Simulation summary

orthorhombic Sc₆GeS₄ in Cmcm, #63 was studied in r2SCAN, where its A^U equals 0.63.
Within r2SCAN, tetragonal CuMg₂AlSe₄ in I-42m, #121 (remark: signs depend on the cell's orientation) is found to have an ionic part of the EO coefficient r63 of 0.34 pm/V and an ionic part of the EO coefficient r41 of 0.05 pm/V.
Within r2SCAN, trigonal CaLaCo in P-3m1, #164 is found to have a La 5d orbital occupancy per atom of 2.4, a band center ε_5d − EF of occupied La states of -1.66 eV, a La 4f orbital occupancy per atom of 0.1, a band center ε_4f − EF of occupied La states of -1.61 eV, a Co 3d orbital occupancy per atom of 7.8 and a band center ε_3d − EF of occupied Co states of -2.53 eV.
Within r2SCAN+rVV10, the Pd (110)–1L GeSe interface (remark: the sheet didn't stay whole) is found to have a monolayer–substrate separation of 0.962 Å and a ΔE_vac on adding the sheet of -0.032 eV.
a-Bi₂O₃–Nb₂O₅ (59 mol% Bi₂O₃, 41 mol% Nb₂O₅) was studied in r2SCAN (remark: a learned potential made the glass), where its static dielectric constant equals 33.012.
tetragonal Ti₂Mn₂Ir₂GaGe in P-4m2, #115 was studied in r2SCAN, where its magnitude of CQ(Ir) equals 126 MHz and its frequency of the uppermost Ir NQR line equals 66.7 MHz.
Within HSE06+SOC, p-type transport in tetragonal AgCu₂SbSe₄ in I-42m, #121 is found to have a S at carrier concentration 1e+18 cm⁻³ and T = 300 K of 467 uV/K, a S at carrier concentration 1e+19 cm⁻³ and T = 300 K of 278 uV/K, a S at carrier concentration 1e+20 cm⁻³ and T = 300 K of 122 uV/K and a S at carrier concentration 1e+21 cm⁻³ and T = 300 K of 51 uV/K.
RbHgInI4 in C2/m was studied in r2SCAN+rVV10, where its EFG Vzz (Hg) equals -4.07 ×10²¹ V/m² and its Hg-site field-gradient asymmetry parameter equals 0.08.
tetragonal CaMg₂Au₂ in I4/mmm, #139 was studied in r2SCAN, where its EFG Vzz (Au) equals -19.9 ×10²¹ V/m².
tetragonal RbSr₂Cr₂F₁₁ in I4/mmm, #139 was studied in r2SCAN+SOC, where its magnetic anisotropy constant K equals -0.031 MJ/m³ and its magnetocrystalline energy equals -0.024 meV per magnetic atom.
Within r2SCAN+SOC, orthorhombic Al₂CrS₄ in Imma, #74 is found to have a m_orb(Cr) for M ∥ b of -0.009 μ_B.
Within r2SCAN+rVV10 with HSE06 band edges, SrCuAs (10-10) [P6₃/mmc]/BaAu₂P₄ (001) [Fddd] is found to have a valence band offset ΔEv (positive if lower in BaAu₂P₄) of 0.80 eV and a conduction band offset ΔEc (positive if lower in BaAu₂P₄) of 0.55 eV.
monoclinic Na₃NpI₇ in Cm, #8 was studied in r2SCAN+rVV10, where its E_exf equals 7.9 meV/Å^2, its exfoliation energy equals 51 meV per atom and its work function difference ΔΦ between the two faces of the monolayer equals 0.47 eV.
Within r2SCAN+SOC, monoclinic Na₂MnS₃ in C2/m, #12 is found to have a μ_orb of Mn (spins ∥ [0.35 0 1]) of 0.002 μ_B and a m_orb(Mn) for M ∥ b of 0.001 μ_B.
Within r2SCAN+rVV10, NbAs (001) [I4₁md] on Mo₂C (111) [Pbcn] (remark: the work of separation and contact potential missed their lab checks) is found to have an ideal work of separation of 2.84 J m⁻² and a work function of NbAs minus that of Mo₂C of 0.51 eV.
monoclinic PdAuZn₆ in C2/m, #12 was studied in r2SCAN, where its magnitude of CQ(Au) equals 111 MHz and its frequency of the uppermost Au NQR line equals 63.0 MHz.
197Au Mössbauer spectroscopy of orthorhombic Sc₅CoAu₂ in Pbam, #55 was studied in r2SCAN, where its Au quadrupole splitting equals -3.15 mm/s, its EFG Vzz (Au) equals -29.0 ×10²¹ V/m² and its Au-site field-gradient asymmetry parameter equals 0.37.
Within r2SCAN with HSE06 band edges, Y incorporated on the Ba sublattice in palmierite-type Ba₃(PO₄)₂ (Wyck. 3a, frac. coords. 0 0 0, most defect-favoring growth limit) is found to have an energy of formation for net charge +1 with the electron chemical potential at the VBM of -2.47 eV, an energy of formation for net charge 0 with the electron chemical potential at the VBM of 3.37 eV, an energy of formation for net charge -1 with the electron chemical potential at the VBM of 9.24 eV, an energy of formation for net charge -2 with the electron chemical potential at the VBM of 15.38 eV and an energy of formation for net charge -3 with the electron chemical potential at the VBM of 21.06 eV.
Within r2SCAN+SOC, tetragonal NiRhCu₄ in P4/mmm, #123 is found to have a magnetic anisotropy constant K of 2.72 MJ/m³, a magnetocrystalline energy of 1.2 meV per magnetic atom and a spin magnetisation of 0.12 T.
Within r2SCAN, tetragonal LaNiIrSnP in P4/nmm, #129 is found to have an EFG Vzz (Ir) of 0.60 ×10²¹ V/m², an Ir-site field-gradient asymmetry parameter of 0.00, a magnitude of CQ(Ir) of 11.8 MHz and a frequency of the uppermost Ir NQR line of 5.90 MHz.
monoclinic PtSnBi₃ in C2/m, #12 was studied in r2SCAN+rVV10, where its EFG Vzz (Pt) equals -4.49 ×10²¹ V/m² and its Pt-site field-gradient asymmetry parameter equals 0.71.
Vanadium incorporated on the Hf sublattice in cotunnite HfO₂ in Pnma, #62 (in the growth limit that most favours this defect) was studied in r2SCAN with HSE06 band edges, where its defect formation enthalpy with the Fermi energy at midgap equals 1.38 eV.
Within HSE06+SOC, the GaN/In₀.₂₅Al₀.₆₂₅Ga₀.₁₂₅N heterojunction grown on GaN(0001) (remark: this method failed a lab check: barrier for holes) is found to have a valence band offset ΔEv (positive if lower in In₀.₂₅Al₀.₆₂₅Ga₀.₁₂₅N) of 0.229 eV.
Within r2SCAN+rVV10 with HSE06 band edges, PrN (100) [Fm-3m]/BiOF (001) [P4/nmm] (remark: 4f levels left out; this method missed its lab check) is found to have a conduction band offset ΔEc (positive if lower in BiOF) of -0.37 eV.
197Au Mössbauer spectroscopy of tetragonal LaCuAuSn₂ in P4/nmm, #129 was studied in r2SCAN, where its Au quadrupole splitting equals -1.10 mm/s, its EFG Vzz (Au) equals -10.3 ×10²¹ V/m² and its Au-site field-gradient asymmetry parameter equals 0.00.
Bi₂Sn₂O₇ (110) [Fd-3m]/ZnS (110) [F-43m] was studied in r2SCAN+rVV10 with HSE06 band edges (remark: this method missed its lab check), where its conduction band offset ΔEc (positive if lower in ZnS) equals -1.12 eV.
Within r2SCAN, Y4AuTe in Pnma is found to have an EFG Vzz (Au) of -19.1 ×10²¹ V/m², an Au-site field-gradient asymmetry parameter of 0.76, a magnitude of CQ(Au) of 252 MHz and a frequency of the uppermost Au NQR line of 138 MHz.
Within r2SCAN+rVV10 shifted to the HSE06 gap, C20H12F4N2 in P21/c is found to have a theoretical maximum power conversion efficiency of a 0.5 μm thick solar cell from direct absorption of 2.3 %.
monoclinic Mg₅In₁₂Sn₂ in C2/m, #12 was studied in r2SCAN, where its convex hull distance ΔE_hull equals 88 meV per atom.
N-type conduction in monoclinic GeIr₂Se₅ in P2/m, #10 was studied in HSE06+SOC, where its S at carrier concentration 1e+21 cm⁻³ and T = 300 K equals -44 uV/K.
monoclinic FePO₄·H₂O in C2/c, #15 was studied in r2SCAN+U, where its root-mean-square displacement of Fe along one axis at 298 K equals 0.075 Å, its root-mean-square displacement of H along one axis at 298 K equals 0.145 Å, its root-mean-square displacement of P along one axis at 298 K equals 0.070 Å and its root-mean-square displacement of O along one axis at 298 K equals 0.092 Å.
Cd incorporated on the Si site in a-Si₄₀N₄₀O₂₀ was studied in HSE06 (remark: this method failed its lab check in oxides; a learned potential made the glass), where its standard deviation of the (0/-1) charge transition level above the VBM across sites equals 0.82 eV.